DFT results

SiH3CH3 adsorbed on Si-terminated IrSi(011) (axes b < a < c) precovered with 2.5 CH2CHCH2 per nm², 1.57 nm² cell by RPBE//rev-vdW-DF2 (remark: the same calculation in rev-vdW-DF2 missed its lab check on clean surfaces; it may split as it lands) -> change in adsorption energy relative to the clean surface (positive = weaker binding) 0.04 eV
cubic indium oxide, Te at the O position, spin-polarized, total moment 1 μB at charge state +1 and 0 μB at charge state 0 by HISS (remark: one charge is never the lowest (negative U); such barriers missed their lab check, and real ones can be far lower) -> classical barrier to electron trapping by the defect in charge state +1, from configuration-coordinate curves 0.01 eV, ΔE_b for e⁻ capture (Marcus), initial charge state +1 0.00 eV
added Ge atom in a-Ta4N, geometry-optimized from the largest cavities, site average by r²SCAN (remark: a learned potential made the glass) -> q_Bader(Ge) at the energy minimum -1.22 e, atoms-in-molecules (AIM) volume of Ge at its stable site 18.2 Å³, local moment on the Ge atom at its resting site 0 Bohr magnetons, shortest Ge–X distance (X = any atom), relaxed geometry 2.54 Å
COOH on CH2CHCHCH2/Mo(110) at a precoverage of 1.8 CH2CHCHCH2/nm², surface cell area 1.12 nm² by RPBE//rev-vdW-DF2 (remark: the same calculation in rev-vdW-DF2 missed its lab check on clean surfaces; the layer has a lower arrangement that the search missed) -> energy of formation from H2O(g), CH4(g) and H2(g) 1.55 eV, change in adsorption energy relative to the clean surface (positive = weaker binding) 0.01 eV
α-cristobalite SiO2(101) surface with 4.9 single silanol groups/nm², reaction O-Ti(OtBu)3* + H2O → O-Ti(OH)(OtBu)2* + tBuOH (co-reactant's ligand exchange; following O-H* + Ti(OtBu)4 → O-Ti(OtBu)3* + tBuOH; the grafted Ti is bonded to one O of the surface), 1.63 nm² supercell by transition-state theory on RPBE//r2SCAN+rVV10 (remark: r2SCAN+rVV10 missed its lab check on barriers; a higher saddle may lie on the way) -> decadic logarithm of the unimolecular rate constant (s⁻¹) for reaction of the adsorbed complex at 300 °C 4.1, decadic logarithm of the unimolecular rate constant (s⁻¹) for reaction of the adsorbed complex at 400 °C 5.3
HfAl2O5 in the amorphous state, one Kr atom, at one cell's bottleneck, in a ring of 4 Al, 1 Hf and 5 O atoms, centred 1 Å from the nearest atom of the undisturbed glass, closest contact Kr to O 2.55 Å by rev-vdW-DF2 on r2SCAN+rVV10 geometries (remark: not checked against measurements; a learned potential made the glass; bonds of the glass change; one of the path's saddles is unconfirmed, so the barrier may be too low; a lower path may be missing; counted from a lower form of the glass) -> migration energy E_m (deepest site to the peak of the lowest-barrier path across the glass) 3.84 eV
complex of HfHCl3 with GeH3Cl formed when HfCl4 and GeH4 exchange ligands in the gas phase, calculated as a singlet by ωB97M-V//ωB97X-D3(BJ) (remark: not checked against measurements) -> H − H(separated reactants) at 298 K 97.6 kJ mol⁻¹
cobalt (space group P63/mmc), relaxed [0001] tensile loading at a fixed hydrostatic pressure of 4 GPa, with the pressurized crystal as the stress and strain reference by r²SCAN (remark: past the first instability in PBEsol) -> true stress at 12.5% tensile strain 30.6 GPa, true stress at 15% tensile strain 33.5 GPa, true stress at 17.5% tensile strain 35.4 GPa, true stress at 20% tensile strain 37.2 GPa, true stress at 22.5% tensile strain 39.0 GPa, true stress at 25% tensile strain 40.4 GPa
nickel monoaluminide (space group Pm-3m), titanium–oxygen pair, where titanium replaces aluminum and oxygen is displaced from the center of a vacant nickel site,, isostructural with CsCl, 108 sites per supercell, pair at 1.97 Å with a nominal site separation of 2.48 Å, coordination shells sharing 3 host atoms, 3 aluminum and 1 nickel atoms around the oxygen by PBEsol on rescaled r2SCAN geometries (remark: not checked against measurements; may include binding to the vacancy beside O) -> binding energy E_b (positive values indicate an attractive interaction) 0.525 eV
diamond cubic Si (space group Fd-3m), Co on Si's site, neutral, 1 unpaired electron by HSE06 (partly with r2SCAN force constants) + T-matrix (remark: not checked against measurements; leaves out scattering by the defect's spin or reorientation; rough, as its electronic state depends on the k-points) -> f_res,min from the phonon scattering phase shifts, sharp or broad resonance 2.1 THz
boron nitride (space group F-43m), C–Si complex (C(B)–Si(B)), charge +1, spin 1/2, about Cs symmetry, nucleus: B with 4 N at 1.55 to 1.60 Å, 2.57 Å from the atom with the most spin, mean of 2 alike by r2SCAN on HSE06 geometries (remark: this charge is never the stable one) -> e²qQ/h for ¹¹B 0.59 MHz, net spin within the atom's Voronoi cell 0.009 electrons
F-43m InSb host with silicon incorporated at 6.25% of the antimony lattice positions (9.0×10²⁰ cm⁻³), non-SOC calculation, ordered array of charge-neutral dopants, undoped r2SCAN+rVV10 cell parameters by r²SCAN (remark: not checked against measurements) -> valence band maximum relative to the Fermi level in the undoped crystal with the same hole density and a uniform neutralising background 0.305 eV
wurtzite zinc oxide (space group P63mc), Al–Na complex (Al(Zn)–Na(Zn)), most stable configuration of each charge state by HSE06 (remark: not checked against measurements) -> change in defect formation energy at -1.5% volumetric strain under hydrostatic deformation, charge state 0 14 meV, change in defect formation energy at +1.5% volumetric strain under hydrostatic deformation, charge state 0 -18 meV, E_form(ε_biax = -2%) − E_form(ε_biax = 0), (001) plane, q = 0 54 meV, E_form(ε_biax = +2%) − E_form(ε_biax = 0), (001) plane, q = 0 -75 meV, E_form(ε = -1%) − E_form(ε = 0), uniaxial σ ∥ [100], q = 0, lowest-energy orientation 2 meV, E_form(ε = +1%) − E_form(ε = 0), uniaxial σ ∥ [100], q = 0, lowest-energy orientation -20 meV
alpha-Al2O3 (space group R-3c), Ga on Al's site next to Hf on Al's site, in its lowest form at each charge by DD-r2SCAN (remark: not checked against measurements) -> trap level E_t − E_v (+1/-1) 7.52 eV, shift per unit pressure of the (+1/-1) defect level measured from the valence band edge, E_T − E_V 26 meV/GPa, rate of change with pressure of E_C − E_T for the (+1/-1) level 24 meV/GPa
the reaction Co(CO)3(NO)* → Co(CO)2(NO)* + CO* on Al/Co-terminated CoAl(110) precovered with 4.4 CH3 per nm², 0.91 nm² cell by RPBE//rev-vdW-DF2 (remark: the saddle has no imaginary mode on a rigid slab; the layer rearranges into a higher form than its reference, and a lower one may exist; further bonds break past the saddle; the top lies below the separated reactants or products) -> transition-state energy relative to the gas-phase reactant -0.45 eV, change in apparent activation energy relative to the clean surface, both measured from the gas phase 0.65 eV
Ru(acac)2(CO)2 adsorbed on Ru(0001) precovered with 5.0 CH3 per nm², 1.59 nm² cell, acac: acetylacetonate by RPBE//rev-vdW-DF2 (remark: the same calculation in rev-vdW-DF2 missed its lab check on clean surfaces) -> energy of adsorption (negative = exothermic) 2.30 eV, change in adsorption energy relative to the clean surface (positive = weaker binding) 1.78 eV
F on N's site with added H near the interface of Si3N4 on the polar faces of GaN, 1.2 Å into the GaN from interface 1, the Ga face, (0001), of GaN against Si3N4 by r²SCAN (remark: one site in one model; its depth differs with its charge; not checked against measurements) -> H dissociation energy to an interstitial site 4.9 Å into GaN, E_F at E_V of GaN (positive if bound) 0.32 eV, energy gained by moving H from an interstitial site 4.9 Å into GaN to the bound site, E_F at the gap centre of GaN 0.32 eV
the aqueous conversion of [B(C2H3O2)2(OH)(H2O)] (tetrahedral, singlet, ligand bound by 2 carboxyl O) to [B(C2H3O2)2(OH)] (trigonal planar, singlet, ligand bound by 2 carboxyl O), balanced by liquid water; ligand, in any protonation state: acetate by ωB97M-V/SMD//B3LYP-D4 with no outer waters (remark: not checked against measurements) -> standard Gibbs free energy change at 25 °C 6.7 kJ mol⁻¹
gallium nitride (space group P63mc), interstitial hydrogen at an undissociated basal-plane screw dislocation, Burgers vector 1/3⟨11-20⟩, line along ⟨11-20⟩, core structure: shuffle set, in the middle of a six-membered ring, one defect per 12.7 Å of line by r²SCAN -> nearest-neighbor distance of H in bulk, q = +1 1.01 Å, Löwdin atomic charge on H in the bulk (q = +1) 0.24 e
reaction Zr(N(CH3)2)3Cp(g) + 2 SiCl4(g) + 5 H2(g) → ZrSi2(s) + 3 CH3NCH2(g) + 5/2 C2H4(g) + 8 HCl(g) by r2SCAN+rVV10//rev-vdW-DF2 (remark: this method missed its lab check, putting depositions too far uphill) -> ΔE_rxn (electronic) 10.81 eV, reaction free energy at 200 °C with each gas at 1 bar 6.23 eV, reaction free energy at 300 °C with each gas at 1 bar 5.31 eV, reaction free energy at 400 °C with each gas at 1 bar 4.40 eV
polar orthorhombic (Pca21) HfO2 with Al on 6.25% of the cation sites and Nb on 6.25% of the cation sites, (001) epitaxial film, biaxial strain of 0%, alloy modelled by one Hf28Al2Nb2O64 SQS, spatially uniform switching by oxygen transit through the metal planes, via Pbcm by LDA (remark: not checked against measurements) -> polarization reversal barrier 153.8 meV per formula unit, reaction energy of polarization switching, E_final − E_initial, without dopant rearrangement 2.9 meV per formula unit, spontaneous polarisation along c, taken as half the switched charge 72.3 μC/cm²
aqueous cleavage of the Si-O bond of Si(CH2CH2CF3)(OH)2-OSiH3 (a cluster model of a low-k film or a silane's monolayer) by H3PO4, with 3 extra explicit water molecules and 1 M etchant, via an associative route by ωB97M-V/SMD//B3LYP-D4 (remark: this method missed its lab check; a lower path may exist) -> Gibbs energy of activation at 25 °C taken as the largest increase from the reactants or any preceding minimum 78.0 kJ mol⁻¹, log10(k_Eyring/s⁻¹) per bond at 25 °C with 1 mol/L etchant -0.9, log10 of the bimolecular Eyring rate constant per bond (L mol⁻¹ s⁻¹, 25 °C, dilute limit) -0.9
monoclinic hafnium oxide, In–Nb complex (In(Hf)–Nb(Hf)), charge +1, spin 1/2, about C1 symmetry, nucleus: Nb with 7 O at 1.88 to 2.26 Å, part of the defect, 3.75 Å from the atom with the most spin by PBEsol on HSE06 geometries -> net spin within the atom's Voronoi cell -0.003 electrons
tantalum hemicarbide (space group P-3m1), Au impurity, element-rich limits at μ_i = μ_i(pure element) or where a vacancy formation energy reaches zero, other compounds neglected by RPBE on r2SCAN geometries (remark: the same calculation in r2SCAN missed its lab check) -> equilibrium activation energy Q for diffusion via Ta vacancies in the Ta-rich limit, measured from its lowest-energy site 7.24 eV, C-rich equilibrium activation enthalpy of diffusion via V_Ta, with its most stable site as the zero of energy 6.24 eV